First-principles data

With r²SCAN, we obtain for Na2Ba6Ru2V2O17 (P63/mmc) a quadrupole coupling size (Ru) of 15.5 MHz, a highest NQR line (Ru) of 4.65 MHz, a field gradient Vzz (V) of -1.79 ×10²¹ V/m², a field gradient's asymmetry (V) of 0.00, a quadrupole coupling size (V) of 2.25 MHz and a highest NQR line (V) of 0.482 MHz. With r²SCAN, we obtain for NaGe(CO3)(PO4) (P21/m) a quadrupole coupling size (Ge) of 18.9 MHz, a highest NQR line (Ge) of 3.13 MHz, a field gradient Vzz (C) of 2.64 ×10²¹ V/m², a field gradient's asymmetry (C) of 0.67, a field gradient Vzz (P) of -0.51 ×10²¹ V/m² and a field gradient's asymmetry (P) of 0.21. With r²SCAN, we obtain for monoclinic In3Pd2Ba2 (C2/m) a quadrupole coupling size (Pd) of 126 MHz and a highest NQR line (Pd) of 37.0 MHz. Calculations on ScRu4Sn3 (I4/mmm) with r²SCAN yield a quadrupole coupling size (Ru) of 10.0 MHz and a highest NQR line (Ru) of 3.01 MHz. With r²SCAN, we obtain for rhombohedral LaCaON (R3m) a quadrupole coupling size (La) of 16.7 MHz, a highest NQR line (La) of 3.58 MHz, a field gradient Vzz (O) of -0.81 ×10²¹ V/m², a field gradient's asymmetry (O) of 0.00, a quadrupole coupling size (O) of 0.502 MHz and a highest NQR line (O) of 0.151 MHz. With r²SCAN, we obtain for tetragonal NiScBN (P4/nmm) a quadrupole coupling size (Ni) of 7.95 MHz, a highest NQR line (Ni) of 3.97 MHz, a field gradient Vzz (B) of -1.51 ×10²¹ V/m², a field gradient's asymmetry (B) of 0.00, a quadrupole coupling size (B) of 1.48 MHz and a highest NQR line (B) of 0.742 MHz. With r2SCAN+U, we obtain for Li2TlCoO4 (I-42m) a quadrupole coupling size (O) of 4.49 MHz and a highest NQR line (O) of 1.27 MHz. Calculations on Ba2InO (Cmcm) with r2SCAN+rVV10 yield a quadrupole coupling size (O) of 1.34 MHz and a highest NQR line (O) of 0.381 MHz. With r²SCAN, we obtain for ScZr2Ag6 (R-3m) a quadrupole coupling size (Zr) of 22.4 MHz, a highest NQR line (Zr) of 6.73 MHz, a field gradient Vzz (Ag) of 7.82 ×10²¹ V/m² and a field gradient's asymmetry (Ag) of 0.31. Calculations on Sc2CrF8 (C2/m) with r2SCAN+U yield a quadrupole coupling size (Cr) of 22.5 MHz and a highest NQR line (Cr) of 11.4 MHz. Calculations on Zr2NiIr3Si4 (P-4m2) with r²SCAN yield a quadrupole coupling size (Ni) of 9.34 MHz and a highest NQR line (Ni) of 4.67 MHz. With r²SCAN, we obtain for trigonal Cs3CmSb2O6 (P-3m1) a quadrupole coupling size (O) of 5.17 MHz and a highest NQR line (O) of 1.55 MHz. Calculations on monoclinic HgCu2GeSe2S2 (C2) with r²SCAN yield a quadrupole coupling size (Ge) of 4.53 MHz, a highest NQR line (Ge) of 0.754 MHz, a field gradient Vzz (Se) of 25.9 ×10²¹ V/m², a field gradient's asymmetry (Se) of 0.57, a field gradient Vzz (S) of 11.0 ×10²¹ V/m² and a field gradient's asymmetry (S) of 0.50. Calculations on tetragonal C20H20AgF6N4P (I-4) with r2SCAN+rVV10 yield a quadrupole coupling size (N) of 3.87 MHz and a highest NQR line (N) of 3.20 MHz. With r²SCAN, we obtain for BaSrCuGe2Si (Fmmm) a quadrupole coupling size (Sr) of 12.0 MHz, a highest NQR line (Sr) of 2.01 MHz, a field gradient Vzz (Cu) of 5.28 ×10²¹ V/m², a field gradient's asymmetry (Cu) of 0.15, a quadrupole coupling size (Cu) of 28.1 MHz and a highest NQR line (Cu) of 14.1 MHz. Calculations on orthorhombic InNiMg (Pnma) with r²SCAN yield a quadrupole coupling size (Ni) of 7.98 MHz, a highest NQR line (Ni) of 4.19 MHz, a field gradient Vzz (In) of 19.4 ×10²¹ V/m², a field gradient's asymmetry (In) of 0.76, a quadrupole coupling size (In) of 362 MHz and a highest NQR line (In) of 57.3 MHz. With r²SCAN, we obtain for tetragonal Ga7CuBa2 (P-4m2) a quadrupole coupling size (Cu) of 8.47 MHz and a highest NQR line (Cu) of 4.23 MHz. Calculations on NdRu2Ge2 (I4/mmm) with r²SCAN yield a quadrupole coupling size (Ge) of 38.1 MHz and a highest NQR line (Ge) of 6.35 MHz. With r2SCAN+rVV10, we obtain for monoclinic BiNaRb2Cl6 (P21/c) a quadrupole coupling size (Na) of 0.299 MHz, a highest NQR line (Na) of 0.169 MHz, a field gradient Vzz (Bi) of -1.57 ×10²¹ V/m², a field gradient's asymmetry (Bi) of 0.68, a quadrupole coupling size (Bi) of 16.0 MHz and a highest NQR line (Bi) of 2.56 MHz. Calculations on orthorhombic GaTb4SbS9 (Aea2) with r²SCAN yield a quadrupole coupling size (Sb) of 336 MHz and a highest NQR line (Sb) of 94.2 MHz. With r²SCAN, we obtain for rhombohedral TaLaN2 (R-3m) a quadrupole coupling size (Ta) of 19.3 MHz, a highest NQR line (Ta) of 4.14 MHz, a field gradient Vzz (N) of -0.87 ×10²¹ V/m², a field gradient's asymmetry (N) of 0.00, a quadrupole coupling size (N) of 0.428 MHz and a highest NQR line (N) of 0.321 MHz. Calculations on tetragonal RuV2Nb (P4/mmm) with r²SCAN yield a quadrupole coupling size (V) of 0.583 MHz, a highest NQR line (V) of 0.122 MHz, a field gradient Vzz (Ru) of 7.27 ×10²¹ V/m², a field gradient's asymmetry (Ru) of 0.00, a quadrupole coupling size (Ru) of 80.9 MHz and a highest NQR line (Ru) of 24.3 MHz. Calculations on orthorhombic GaSc4SbO (Cmcm) with r²SCAN yield a quadrupole coupling size (Sb) of 44.7 MHz, a highest NQR line (Sb) of 13.4 MHz, a field gradient Vzz (O) of 3.52 ×10²¹ V/m², a field gradient's asymmetry (O) of 0.01, a quadrupole coupling size (O) of 2.18 MHz and a highest NQR line (O) of 0.653 MHz. Calculations on monoclinic VTiInBr6 (C2) with r2SCAN+U+rVV10 yield a quadrupole coupling size (Ti) of 49.2 MHz, a highest NQR line (Ti) of 10.3 MHz, a field gradient Vzz (V) of 0.33 ×10²¹ V/m², a field gradient's asymmetry (V) of 0.26, a quadrupole coupling size (V) of 0.412 MHz and a highest NQR line (V) of 0.088 MHz.